Computed values

| crystal | system | functional | remark | result |
|---|---|---|---|---|
| an O vacancy with 2 N in place of 2 O beside it near the interface of amorphous SiO2 on amorphous InGaZnO4 | 0.7 Å into the amorphous InGaZnO4 from interface 2 | HISS | one site in one model; shallow levels aren't counted; its depth differs with its charge | stable charge state at the a-InGaZnO4 VBM 3 e; thermodynamically stable charge state for EF at the a-InGaZnO4 CBM 0.00 e |
| oxygen vacancy with incorporated nitrogen near the interface between amorphous Al2O3 and the amorphous InGaZnO4 beneath it | 0.2 Å from interface 1 on the amorphous InGaZnO4 side | r2SCAN | one site in one model; shallow levels aren't counted; the defect moves or rebonds away from this site; includes a wider rearrangement of the stack; a more oxidized form may be more stable; its depth differs with its charge | stable charge state at the a-InGaZnO4 VBM 5 e |